crystal	system	method	remark	result
amorphous In-Ga-Zn oxide (In:Ga:Zn = 5:1:6)	Zn atom (bonded to 4 O; 2.31 Å from the defect) at interstitial H (charge -1; as a hydroxyl; nearest metals Zn at 2.3 Å, Zn at 2.6 Å, In at 2.7 Å, In at 2.9 Å and In at 2.9 Å)	DFT-r2SCAN	such values missed their lab check; a learned potential made the glass; it may ionize in a larger cell; metals trap two of the electrons, and in HSE06 such forms are almost never as stable as charge +1; includes a lasting rearrangement of the glass	⁶⁷Zn NQCC (C_Q) -17.7 MHz; EFG asymmetry parameter η 0.15
a-InGaZnO (In:Ga:Zn = 1:4:1)	Zn atom (bonded to 4 O; to 5 O without the defect; 2.07 Å from the defect) at an O vacancy holding two H (charge 0; as two H on metals; the missing O was bonded to 1 In, 1 Ga and 1 Zn; nearest metals Ga at 1.7 Å, Zn at 2.1 Å, In at 2.3 Å, Ga at 3.3 Å and Ga at 3.7 Å)	HSE06 on r2SCAN geometries	such values missed their lab check; a learned potential made the glass; the sign means little, as η is near 1	⁶⁷Zn NQCC (C_Q) -8.1 MHz
amorphous GaZnO_x (Ga/Zn = 2/1)	Zn atom (bonded to 3 O; to 4 O without the defect; 3.69 Å from the defect) at an O vacancy holding one H (charge -1; as H on metal; the missing O was bonded to 2 Ga and 1 Zn; nearest metals Zn at 1.8 Å, Ga at 1.8 Å, Ga at 2.4 Å, Ga at 3.0 Å and Ga at 3.2 Å)	HSE06 on r2SCAN geometries	such values missed their lab check; a learned potential made the glass; it may ionize in a larger cell; metals trap two of the electrons	⁶⁷Zn NQCC (C_Q) 36.6 MHz
amorphous InZnO_x (In/Zn = 1/2)	Zn atom (bonded to 4 O; 2.76 Å from the defect) at an O vacancy holding one H (charge +1; as H on metal; the missing O was bonded to 1 In and 3 Zn; nearest metals Zn at 1.7 Å, Zn at 2.0 Å, Zn at 2.3 Å, In at 2.8 Å and In at 3.1 Å)	HSE06 on r2SCAN geometries	such values missed their lab check; a learned potential made the glass; includes a lasting rearrangement of the glass; the sign means little, as η is near 1	⁶⁷Zn NQCC (C_Q) -13.2 MHz
amorphous In-Ga-Zn oxide (In:Ga:Zn = 1:3:2)	Zn atom (bonded to 4 O; 3.67 Å from the defect) at interstitial H (charge +1; as a hydroxyl; nearest metals Zn at 2.5 Å, Zn at 2.5 Å, In at 2.6 Å, In at 2.7 Å and In at 2.8 Å)	DFT-r2SCAN	such values missed their lab check; a learned potential made the glass	⁶⁷Zn NQCC (C_Q) 23.3 MHz; EFG asymmetry parameter η 0.45
amorphous GaZnO_x (Ga/Zn = 1/1)	Zn atom (neighbours O at 1.97, 2.03 and 2.14 Å; H at 1.55 Å; nearest metal Ga at 2.90 Å; 1.55 Å from the defect) at interstitial H (charge -1; as H on metal; nearest metals Zn at 1.6 Å, Zn at 2.2 Å, Zn at 2.4 Å, Zn at 2.8 Å and Ga at 2.8 Å)	DFT-r2SCAN	such values missed their lab check; a learned potential made the glass; usually not the lowest form at this charge; includes a lasting rearrangement of the glass; the sign means little, as η is near 1	⁶⁷Zn NQCC (C_Q) -30.4 MHz; EFG asymmetry parameter η 0.95
amorphous Ga-Zn oxide (Ga:Zn = 1:5)	Zn atom (bonded to 4 O; 3.20 Å from the defect) at an O vacancy with one H 2.6 Å away (charge -1; as H on metal; the missing O was bonded to 1 Ga and 2 Zn; the metals nearest to the vacant site are Zn at 1.4 Å, Zn at 1.5 Å, Zn at 1.8 Å, Ga at 2.5 Å and Zn at 2.9 Å)	HSE06 on r2SCAN geometries	such values missed their lab check; a learned potential made the glass; it may ionize in a larger cell; metals trap two of the electrons, and in HSE06 such forms are almost never as stable as charge +1	⁶⁷Zn NQCC (C_Q) 9.9 MHz
amorphous Ga-Zn oxide (Ga:Zn = 1:2)	Zn atom (bonded to 4 O; 2.89 Å from the defect) at an O vacancy holding two H (charge +2; as one H on metal and a hydroxyl; the missing O was bonded to 2 Ga and 1 Zn; nearest metals Ga at 1.9 Å, Ga at 1.9 Å, Ga at 2.9 Å, Zn at 3.0 Å and Zn at 3.3 Å)	HSE06 on r2SCAN geometries	such values missed their lab check; a learned potential made the glass	⁶⁷Zn NQCC (C_Q) 24.1 MHz
amorphous InZnO_x (In/Zn = 1/5)	Zn atom (bonded to 4 O at 1.92 to 1.98 Å) (the lower in coupling of 2 such), quenched structure 3, no defects	HSE06 on r2SCAN geometries	such values missed their lab check; a learned potential made the glass	⁶⁷Zn NQCC (C_Q) 11.8 MHz
a-InGaZnO (In:Ga:Zn = 2:1:3)	Zn atom (bonded to 4 O at 1.90 to 1.98 Å), quenched structure 7, no defects	HSE06 on r2SCAN geometries	such values missed their lab check; a learned potential made the glass	⁶⁷Zn NQCC (C_Q) 12.0 MHz
amorphous In-Ga-Zn oxide (In:Ga:Zn = 2:1:2)	Zn atom (bonded to 5 O at 1.98 to 2.20 Å), defect-free, quenched sample 5	HSE06 on r2SCAN geometries	such values missed their lab check; a learned potential made the glass	⁶⁷Zn NQCC (C_Q) 19.3 MHz
a-InGaZnO (In:Ga:Zn = 1:1:2)	Zn atom (bonded to 5 O at 1.97 to 2.45 Å), quenched structure 7, no defects	HSE06 on r2SCAN geometries	such values missed their lab check; a learned potential made the glass	⁶⁷Zn NQCC (C_Q) 17.4 MHz
amorphous InZnO_x (In/Zn = 1/1)	Zn atom (bonded to 4 O; 3.83 Å from the defect) at interstitial H (charge +1; as a hydroxyl; nearest metals In at 2.6 Å, In at 2.7 Å, In at 2.8 Å, Zn at 3.0 Å and In at 3.1 Å)	DFT-r2SCAN	such values missed their lab check; a learned potential made the glass	⁶⁷Zn NQCC (C_Q) -25.7 MHz; EFG asymmetry parameter η 0.76
amorphous In-Ga-Zn oxide (In:Ga:Zn = 1:3:6)	Zn atom (bonded to 4 O; 2.05 Å from the defect) at an O vacancy with one H 4.0 Å away (charge -1; as H on metal; the missing O was bonded to 2 Ga and 2 Zn; the metals nearest to the vacant site are Ga at 1.3 Å, Zn at 1.8 Å, Zn at 2.0 Å, Zn at 3.1 Å and Ga at 3.6 Å)	DFT-r2SCAN	such values missed their lab check; a learned potential made the glass; metals trap two of the electrons, and in HSE06 such forms are almost never as stable as charge +1; includes a lasting rearrangement of the glass; the sign means little, as η is near 1	⁶⁷Zn NQCC (C_Q) 19.5 MHz; EFG asymmetry parameter η 0.93
amorphous GaZnO_x (Ga/Zn = 5/1)	Zn atom (bonded to 4 O; 3.81 Å from the defect) at an O vacancy (charge +2; the missing O was bonded to 3 Ga and 1 Zn; nearest metals Ga at 1.9 Å, Ga at 2.3 Å, Zn at 2.5 Å, Ga at 2.8 Å and Ga at 3.0 Å)	DFT-r2SCAN	such values missed their lab check; a learned potential made the glass; includes a lasting rearrangement of the glass	⁶⁷Zn NQCC (C_Q) -20.9 MHz; EFG asymmetry parameter η 0.35
amorphous InZnO_x (In/Zn = 2/1)	Zn atom (bonded to 5 O; 3.63 Å from the defect) at an O vacancy (charge +2; the missing O was bonded to 4 In; nearest metals In at 2.4 Å, In at 2.4 Å, In at 2.7 Å, In at 2.9 Å and Zn at 3.6 Å)	DFT-r2SCAN	such values missed their lab check; a learned potential made the glass	⁶⁷Zn NQCC (C_Q) 28.9 MHz; EFG asymmetry parameter η 0.29
a-InGaZnO (In:Ga:Zn = 1:1:4)	Zn atom (bonded to 4 O; 2.71 Å from the defect) at an O vacancy with one H 4.2 Å away (charge -1; as H on metal; the missing O was bonded to 4 Zn; the metals nearest to the vacant site are Zn at 1.5 Å, Zn at 1.7 Å, In at 2.1 Å, Zn at 2.7 Å and Zn at 3.3 Å)	LAK on r2SCAN geometries	such values missed their lab check; a learned potential made the glass; it may ionize in a larger cell; metals trap two of the electrons, and in HSE06 such forms are almost never as stable as charge +1	⁶⁷Zn NQCC (C_Q) 28.5 MHz
amorphous In-Ga-Zn oxide (In:Ga:Zn = 1:2:1)	Zn atom (with a share of the trapped electrons; neighbours O at 1.94, 1.97 and 2.00 Å; nearest metal Ga at 2.51 Å; 1.54 Å from the defect) at an O vacancy (charge 0; the missing O was bonded to 2 In and 1 Ga; nearest metals Zn at 1.5 Å, Ga at 1.8 Å, In at 2.2 Å, In at 2.4 Å and In at 3.7 Å)	HSE06 on r2SCAN geometries	such values missed their lab check; a learned potential made the glass	⁶⁷Zn NQCC (C_Q) 12.5 MHz; EFG asymmetry parameter η 0.76
amorphous InZnO_x (In/Zn = 1/3)	Zn atom (bonded to 4 O at 1.88 to 2.19 Å), quenched structure 6, no defects	DFT-r2SCAN	such values missed their lab check; a learned potential made the glass	⁶⁷Zn NQCC (C_Q) 30.8 MHz; EFG asymmetry parameter η 0.52
amorphous In-Ga-Zn oxide (In:Ga:Zn = 4:2:3)	Zn atom (bonded to 4 O; 3.75 Å from the defect) at interstitial H (charge -1; as H on metal; nearest metals Zn at 1.6 Å, In at 2.0 Å, Zn at 2.7 Å, Zn at 2.8 Å and Zn at 3.1 Å)	HSE06 on r2SCAN geometries	such values missed their lab check; a learned potential made the glass; usually not the lowest form at this charge; includes a lasting rearrangement of the glass	⁶⁷Zn NQCC (C_Q) 15.5 MHz